Calculated properties

1. La4AsPTe2 (P2/m): r2SCAN+rVV10 interband ε2 (0.5 eV) 8.5, interband ε2 (0.75 eV) 10, interband ε2 (1 eV) 5.8, interband ε2 (1.25 eV) 2.4, interband ε2 (1.5 eV) 1.3, interband ε2 (2 eV) 1.6
2. PaTcSiH2 (Cmcm): r²SCAN unscreened plasma energy of free electrons 2.25 eV, least unscreened plasma energy over polarisations 1.86 eV, lowest plasmon 18.53 eV, plasmonic quality −ε1/ε2 at 633 nm 0.01, sunlight absorbed by an opaque piece 42 %, daylight through a 10 nm film 26 %